Calculated properties

strontium fluoride (SrF2) [Fm-3m] (CaF2-type, under uniaxial tensile stress along [110]) was studied in RPBE (remark: not checked against measurements; in r2SCAN an instability sets in before the peak), where its engineering tensile strain at peak stress equals 22.5 %.

Within DFT (PBEsol), beryllium (Be) [P63/mmc] (tensile axis ∥ [0001], all other σij = 0) (remark: not checked against measurements) is found to have an engineering tensile strain at peak stress of 15 %.

Within DFT (PBEsol), ruthenium (Ru) [Fm-3m] (tensile axis ∥ [210], all other σij = 0) (remark: not checked against measurements; in r2SCAN an instability sets in before the peak) is found to have an engineering tensile strain at peak stress of 16 %.